Calculated properties

Crystal; Space group; Case; Theory; Remark; Result
wet-etch step in which aqueous HF₂⁻ cleaves SiH₂(OH)-H at the Si-H bond; -; 3 additional explicit water molecules, 1 M etchant, associative mechanism; B3LYP-D4/C-PCM; this method missed its lab check; Gibbs energy rise at 25 °C (between the two points that set ωB97M-V's barrier) 68.0 kJ/mol
hydrolytic cleavage of the Si-O linkage of Si(CH₂SiH₃)(OH)₂-OSiH₃ by water, assisted by H₃PO₄(aq) (cluster model, low-k film or silane monolayer); -; 3 additional explicit water molecules, 1 M etchant, associative mechanism; LC-ωPBE-D3(BJ)/SMD//B3LYP-D4; this method missed its lab check; "Gibbs energy barrier at 25 °C (largest rise from the reactants or any minimum reached first) 92.8 kJ/mol; log10 of the Eyring rate per bond in s⁻¹ (25 °C, 1 mol/L of etchant) -3.5"
the aqueous oxidation of the Ge-Si bond of Ge(SiH3)2(OH)-SiH3 (a cluster model of SiGe) by peracetic acid with HF; -; 3 further explicit waters, etchant at 1 mol/L, its parts already together, one-step oxidation; ωB97M-V/SMD//B3LYP-D4; "this method missed its lab check; ωB97M-V's barriers for Ge and SiGe are far above those from measured etch rates"; "gas-phase electronic part of the Gibbs energy barrier at 25 °C 58.7 kJ/mol; continuum solvation part of the Gibbs energy barrier at 25 °C 18.3 kJ/mol; zero-point part of the Gibbs energy barrier at 25 °C -6.7 kJ/mol; thermal enthalpy part of the Gibbs energy barrier at 25 °C -6.7 kJ/mol; entropic (-TΔS) part of the Gibbs energy barrier at 25 °C 12.7 kJ/mol"
wurtzite AlN; -; Ca incorporated on the Al sublattice adjacent to an Al vacancy, spin magnetic moments of 1 and 2 μB in charge states -1 and -2, respectively, metastable in charge state -1; HSE; "may be a broken-symmetry spin state; the pair isn't bound at some charges"; "transition level above valence band (-1/-2) 2.10 eV; transition level below conduction band (-1/-2) 3.49 eV"
a 2-atom Pd cluster on Ti(0001); -; lowest form found, unreacted with the surface; GGA-PBEsol; "the same calculation in r2SCAN+rVV10 missed its lab check; the program warned about an electronic state; the slab's magnetism may be an artefact"; "binding energy per atom against isolated adatoms (positive if bound) 0.00 eV; energy to detach one atom as an isolated adatom 0.01 eV; energy per atom relative to the bulk metal -1.00 eV; binding energy per atom against free atoms (positive if bound) 5.44 eV"
monolayer WSe2; -; etch step Cl2(g) → Cl (held as an anion, near the surface but with no covalent bond to it) + Cl (on 1 Se) (Cl2 breaking its Cl-Cl bond), 1.51 nm² surface cell; r²SCAN+rVV10; so low a frequency is only rough; lower bound on the transition state's imaginary frequency 84 cm-1
Hf; P63/mmc; V migration by the vacancy mechanism, on Hf's site, paired with a vacancy of Hf; RPBE on r²SCAN geometries; not checked against measurements; "migration barrier (within the (001) plane) 0.72 eV; upper bound on the migration barrier (in all three dimensions) 0.73 eV; top of the highest hop in which the guest moves (above the lowest guest-vacancy pair) 0.72 eV; solute-vacancy binding energy (positive if they attract) 0.05 eV"
tetragonal molybdenum silicide MoSi₂; I4/mmm, No. 139; unsupported 2.94-nm-thick nanosheet with (110) faces, made, slab of 13 atomic layers, ordered H adlayer (5.6 atoms/nm²) on the top surface, 300 K, transport along [1-10]; r²SCAN; not checked against measurements; "ballistic conductance per width 8.31 G₀/nm; ballistic conductance per cross-sectional area 0.219 ×10¹⁵ S/m²; ratio to the bulk's ballistic conductance per area 1.94; ratio to the bulk's conductivity (at the same constant relaxation time) 1.45; ratio to the clean film's ballistic conductance (along the same crystal direction) 1.03"
orthorhombic molybdenum carbide Mo₂C; Pbcn, No. 60; Bᵢ diffusion, rate-limiting transition state for 3D diffusion, B with 1 C and 2 Mo neighbors; r²SCAN; rough, from a coarse k-mesh; relaxation volume 9.0 Å³
amorphous InZnO_x (In/Zn = 1/1); -; "O atom (bonded to 3 In and 1 Zn; 2.75 Å from the defect) at interstitial H (charge +1; as a hydroxyl; nearest metals In at 2.6 Å, In at 2.7 Å, In at 2.8 Å, Zn at 3.0 Å and In at 3.1 Å)"; r²SCAN; "such values missed their lab check; a learned potential made the glass"; "quadrupole coupling C_Q of ¹⁷O -3.26 MHz; field-gradient asymmetry η 0.68"
non-crystalline In–Ga–Zn oxide with [In]:[Ga]:[Zn] = 2:1:3; -; "O atom (neighbours Zn at 1.89 Å (which has 4 O), Zn at 1.92 Å (4 O), In at 2.15 Å (5 O); 3.09 Å from the defect) at an O vacancy holding one H (charge -1; as H on metal; the missing O was bonded to 2 In and 2 Zn; nearest metals In at 2.2 Å, In at 2.3 Å, Zn at 2.4 Å, Ga at 2.9 Å and Zn at 3.0 Å)"; LAK on r²SCAN geometries; "such values missed their lab check; a learned potential made the glass; it may ionize in a larger cell; metals trap two of the electrons, and in HSE06 such forms are almost never as stable as charge +1"; "quadrupole coupling C_Q of ¹⁷O 4.82 MHz; field-gradient asymmetry η 0.32"
a parallel bilayer of MgCl2 on PtS2 in AbC AbC stacking; -; sites lettered from the bottom, anions in capitals, strained to a common lattice; optB86b-vdW; not checked against measurements; "valence band maximum relative to the vacuum above -6.279 eV; conduction band minimum relative to the vacuum above -4.548 eV"
cuprite (Cu₂O); -; Ar interstitial defect, at the energy minimum of the migration path; GGA-PBEsol; "depends on the cell's size; not checked against measurements"; "lowest principal value of the elastic dipole (positive if it expands the crystal) (charge 0) 14.0 eV; middle principal value of the elastic dipole (positive if it expands the crystal) (charge 0) 15.4 eV; highest principal value of the elastic dipole (positive if it expands the crystal) (charge 0) 16.7 eV"
isolated slab with 6 metal-atom layers built from bulk ferroelectric Pca21 HfO₂ in the (010) orientation; -; c-axis polarization, 3 H₂O added to each side of the slab, in-plane cell area 26 Å²; PBEsol on r²SCAN+rVV10 geometries; "the same calculation in r2SCAN+rVV10 missed its lab check; the bare film is only metastable"; energy change from the bare film (per H2O taken up, negative if favorable) -1.371 eV
clean Rh(111); -; ordered monolayer of the sulfonic acid C4H10O3S (R-SO3H → RSO3* + ½ H2, R = butyl), 4.6 molecules per square nanometre, with 2 in the computational cell; rev-vdW-DF2; "this kind of calculation missed its lab check; such changes were mostly too negative"; change in work function on coating -1.39 eV
c-BN; -; Zn incorporated on the B sublattice, charge +1, spin 1, about C3v symmetry, nucleus: B with 4 N at 1.54 to 1.57 Å, 1.54 Å from the atom with the most spin, mean of 6 alike; r²SCAN on HSE06 geometries; -; "quadrupole coupling eQVzz/h of ¹¹B 0.24 MHz; net spin on the atom (in its Voronoi cell) 0.000 electrons"
a-SiO₂ surface, F surface density 4.1 nm⁻²; -; "etch step (*O)2SiF2 + Cl2(g) → (*O)SiClF2 + *OCl (Cl2 breaking the Si-O back bond; once the site has reacted with 1 HF), bonded neighbors of one Si in the initial state: F (1.56 Å), F (1.57 Å), O (1.60 Å), O (1.60 Å), lateral cell area 1.45 nm²"; r²SCAN+rVV10; "one patch of a glass that a learned potential made; one site of one small amorphous model; the surface is metastable, as it has a lower form"; "length of the new Si-Cl bond in the product 2.00 Å; length of the new O-Cl bond in the product 1.70 Å"
reactant complex of the gas-phase abstraction Rh(MeCp)(chd) + NH2 → Rh(cyclo[CH2CHCHCHCHCH])(MeCp) + NH3; -; "doublet; chd: 1,3-cyclohexadiene"; r²SCAN-D4//ωB97X-D3(BJ); not checked against measurements; enthalpy at 298 K relative to the separated reactants -88.5 kJ/mol
non-crystalline In–Ga–Zn oxide with [In]:[Ga]:[Zn] = 2:3:1; -; "O atom (bonded to 1 In and 2 Ga; 2.03 Å from the defect) at interstitial H (charge -1; as a hydroxyl; nearest metals In at 2.6 Å, Ga at 2.8 Å, In at 2.9 Å, Ga at 3.0 Å and In at 3.1 Å)"; HSE06 on r²SCAN geometries; "such values missed their lab check; a learned potential made the glass; metals trap two of the electrons, and in HSE06 such forms are almost never as stable as charge +1; includes a lasting rearrangement of the glass"; quadrupole coupling C_Q of ¹⁷O 4.59 MHz
a-SiOCN containing 11 at.% H (Si₄₀O₄₀N₁₈C₁₀H₁₄ cell); -; reaction Si-N + H2S → Si-SH + H-N of one molecule with one Si-N bond, for one 1.72 Å bond between the attacked Si (bound to 1 O, 3 N) and the leaving N (bound to 1 H, 2 Si, at 116° and 116° to the bond), selected for a low-energy transition state; rev-vdW-DF2 on r²SCAN+rVV10 geometries; "barely checked against measurements; the glass is a bond-switching model; probably about 0.2 eV too low, to judge by coupled cluster on molecules; the attacked bond doesn't fully break"; "transition-state energy (relative to the free gas and the empty glass) 0.13 eV; activation barrier (from the molecule's lowest state beside the bond) 0.65 eV"
cubic indium aluminum arsenide In₃AlAs₄; P-43m, No. 215; Fe interstitial defect, ordered alloy; HSE; "a lower state may be missing; a further charge may be stable; this method missed its lab check"; "highest stable charge 2 e; lowest stable charge 0.00 e"
surface-fluorinated monoclinic ZrO₂(-111) (F coverage: 18.0 atoms/nm²); -; "reaction Zr* + 4 F* + 2 HCOOH(g) → Zr vacancy + ZrF2(HCOO)2(g) + 2 HF(g) at a top Zr atom (originally bonded to 6 F; already out on the surface, 6.4 Å from its lattice site), rebuilt surface geometry, in-plane cell area 1.33 nm²"; ωB97M-V//r²SCAN+rVV10; "r2SCAN+rVV10 missed its lab check on which materials etch; the surface has many rebuilt forms, and lower ones may exist; the surface is metastable, as it has a lower form"; overall reaction energy per atom removed 2.87 eV
amorphous InGaO_x (In/Ga = 2/1); -; "O atom (bonded to 3 In and 1 Ga; 2.66 Å from the defect) at interstitial H (charge -1; as H on metal; nearest metals Ga at 1.6 Å, In at 2.5 Å, In at 2.8 Å, In at 3.0 Å and Ga at 3.2 Å)"; HSE06 on r²SCAN geometries; "such values missed their lab check; a learned potential made the glass; usually not the lowest form at this charge"; quadrupole coupling C_Q of ¹⁷O 2.14 MHz
the reaction CHN(C)CHCHN* → CHCHN* + CHNC* on Co/Si-terminated CoSi2(110); -; -; harmonic transition-state theory on rev-vdW-DF2; "this method missed its lab check on barriers; the barrier may be far too high, as the path may not begin at the reactant's lowest pose"; log10 of the backward rate constant in s⁻¹ (300 °C, per site at unit coverages) 2.5
reaction between H₃PO₄ and Si(OH)₂(CF₃)(OSiH₃) in aqueous solution giving Si(OH)₂(CF₃)(OP(O)(OH)₂) and SiH₃(OH); -; un-ionized molecules at 1 M in pure water, without explicit solvation; ωB97M-V/SMD//B3LYP-D4; checked against only a few measurements; "Gibbs energy of reaction at 25 °C 19.3 kJ/mol; electronic energy of reaction 13.5 kJ/mol"
amorphous InZnO_x (In/Zn = 5/1); -; "In atom (with a share of the trapped electrons; neighbours O at 2.05, 2.06 and 2.43 Å; nearest metal In at 2.91 Å; 2.26 Å from the defect) at an O vacancy (charge 0; the missing O was bonded to 3 In; nearest metals In at 2.3 Å, In at 2.3 Å, In at 2.4 Å, In at 2.8 Å and In at 3.2 Å)"; LAK ΔSCF on r²SCAN geometries; "not checked against measurements; a learned potential made the glass"; core-level In 3d binding-energy shift (relative to its element's mean in the defect-free film) -0.02 eV
H₂PO₄⁻-mediated Si–N bond breaking in the Si(OH)₂F-NHSiH₃ cluster model of silicon nitride in water; -; 3 additional explicit water molecules, 1 M etchant, associative mechanism; ωB97M-V/C-PCM//B3LYP-D4; this method missed its lab check; "Gibbs energy of the reactant complex relative to the separated reactants (25 °C) -6.5 kJ/mol; Gibbs energy of the first transition state relative to the separated reactants (Si-O forms, 25 °C) 10.2 kJ/mol; Gibbs energy of the first intermediate relative to the separated reactants (adduct, 25 °C) -2.8 kJ/mol; Gibbs energy of the second transition state relative to the separated reactants (H transfer, 25 °C) 41.6 kJ/mol; Gibbs energy of the second intermediate relative to the separated reactants (adduct, 25 °C) -1.0 kJ/mol; Gibbs energy of the third transition state relative to the separated reactants (Si-N breaks, 25 °C) 4.6 kJ/mol"
gaseous Rh(allyl)3; -; name: tris(allyl)rhodium; G0W0@ωB97X-D3(BJ)//ωB97X-D3(BJ); not checked against measurements; "binding energy of occupied level 13 (counted from the highest, with levels of like energy grouped) 15.9 eV; binding energy of occupied level 14 (counted from the highest, with levels of like energy grouped) 16.3 eV; binding energy of occupied level 15 (counted from the highest, with levels of like energy grouped) 18.1 eV; binding energy of occupied level 16 (counted from the highest, with levels of like energy grouped) 18.6 eV; binding energy of occupied level 17 (counted from the highest, with levels of like energy grouped) 21.4 eV; binding energy of occupied level 18 (counted from the highest, with levels of like energy grouped) 24.9 eV"
atomic H adsorbed on Ru(0001) precovered with 12.6 Si per nm²; -; 1.59 nm² cell; rev-vdW-DF2; "an adsorbed state may be short-lived; the layer has a lower arrangement that the search missed; the search may have missed a lower arrangement of the layer"; shortest bond from adsorbate H to surface Si 1.50 Å
diamond cubic Si; -; substitutional Sb impurity adjacent to a C interstitial defect, spin-polarized, total moment 1 μB at charge state 0 and 0 μB at charge state -1; r²SCAN; "one charge would lose its carrier to a band; such values missed their lab check"; emission width at 0 K (hole capture at charge -1) 0.10 eV
Ge(100)-(2×1), with one OH and one H on each dimer, and every OH on the same side of the row; -; "C atom (in C2H4; bonded to 2 H and C, and to Ge of the surface; one of 2 alike) of reacted C2H4 (inserted into a surface Ge-Ge bond), coverage 0.78 per nm²"; HSE06 ΔSCF on r²SCAN+rVV10 geometries; other products may be lower; core-level C 1s binding energy (from the vacuum level of the adsorbate-free surface, calibrated to one measured line) 288.94 eV
Mg-Hf co-doped h-BN-like AlN (16.7% Mg, 16.7% Hf of cation sites), constrained to be planar; -; 0% biaxial strain relative to the wurtzite phase's (0001) plane, one Al₃₂Mg₈Hf₈N₄₈ SQS cell; GGA-PBEsol; not checked against measurements; energy relative to the wurtzite film 222.2 meV per formula unit